GaAlO3 (Pmn21), -1% biaxial strain in the (001) plane by DFT-PBEsol (remark: doubtful) → orientationally averaged effective hole mass (harmonic average) 2.335 m_0
MgZnSn2O6 (Pmc21) by HSE06@PBE → theoretical E<sub>g</sub>^dir 3.001 eV
magnesium cadmium zinc telluride MgCd<sub>2</sub>ZnTe<sub>4</sub> (Cm) by DFT-r2SCAN → density 5.168 g/cm3, mean nearest-neighbour (NN) spacing 2.736 angstrom, a-axis lattice constant 15.06 angstrom, unit-cell parameter b 4.533 angstrom, c-axis length 7.884 angstrom, β (conventional cell) 99.90 °
Ni-Ag compound Ni<sub>3</sub>Ag<sub>4</sub> (I4/mmm) by MACE-MPA-0 (machine-learned potential) → ΔE<sub>f</sub> 0.18 eV atom⁻¹
HfTiN2 (P-3m1) by PET-OMat-S (machine-learned potential) (remark: without LO-TO splitting) → top zone-centre optical mode 507 cm⁻¹
bismuth monobromide (C2/m) by DFT (LDA) → theoretical E<sub>g</sub>^dir 0.522 eV
platinum palladium nickel silicide PtPd<sub>2</sub>NiSi<sub>4</sub> (Pm) by DFT-r2SCAN → DOS near E<sub>F</sub> (about ±0.4 eV) 0.265 states/eV per atom
magnesium cadmium zinc sulfide MgCdZn<sub>2</sub>S<sub>4</sub> (P3m1), +1.5% uniaxial strain along [11-20] by SevenNet-l3i5 (machine-learned potential) → strain energy per atom 0.919 meV/atom, uniaxial normal stress (compression negative) 0.872 GPa